NaBiS$_{2}$ (sodium bismuth sulfide) (space group R$\bar{3}$m, #166), (0001)-plane biaxial strain: +1.5% by DFT (LDA) → energy relative to the unstrained cell 3.145 meV/atom, mean in-plane stress, positive in tension 1.436 GPa
Co$_{2}$Ni$_{3}$Cu$_{2}$ intermetallic (space group Cm, #8), [001] axis strained uniaxially by -0.8% by EAM (force field) → energy relative to the unstrained cell 0.300 meV/atom, uniaxial stress, positive in tension -1.063 GPa
CuSnO$_{2}$ (copper tin oxide) (space group P4mm, #99), [100] axis strained uniaxially by -3% by DFT (LDA) (remark: doubtful) → energy relative to the unstrained cell 6.526 meV/atom
NaNCO (space group R3m), +2.4% uniaxial strain along [0001] by PET-OMat-S (machine-learned potential) → energy relative to the unstrained cell 1.983 meV/atom, uniaxial stress, positive in tension 1.804 GPa
PdSn (space group Pnma), +1% biaxial strain in the (010) plane by MACE-MPA-0 (machine-learned potential) → energy relative to the unstrained cell 0.561 meV/atom, mean in-plane stress, positive in tension 0.451 GPa
cuprite Cu$_{2}$O, (111)-plane biaxial strain: -1.2% by rigid-ion Morse (force field) → energy relative to the unstrained cell 1.016 meV/atom, mean in-plane stress, positive in tension -0.984 GPa
Mn$_{6}$ZnSnC$_{2}$ (manganese zinc tin carbide) (space group P4/mmm, #123), [100] axis strained uniaxially by +1.2% by MACE-MPA-0 (machine-learned potential) → energy relative to the unstrained cell 1.092 meV/atom, uniaxial stress, positive in tension 2.420 GPa
K$_{4}$HgCS (space group R3m, #160), (0001)-plane biaxial strain: -1% by DFT-PBEsol → energy relative to the unstrained cell 1.427 meV/atom, mean in-plane stress, positive in tension -0.448 GPa